DFT results

Within r²SCAN, trigonal Pd8InB (P-31m, No. 162) is found to have a bulk modulus of 170 GPa.
tetragonal WMo2O6 (P42/mnm, No. 136) was studied in r2SCAN+U, where its bulk modulus equals 219 GPa.